Calculated properties

Crystal; Space group; Case; Theory; Bond length H-Mo (at the defect) [Å]
2H-MoS2; P63/mmc; Cl on S's site next to interstitial H, 2H polytype, at the measured lattice, charge 0, Cs symmetry; RPBE; 1.630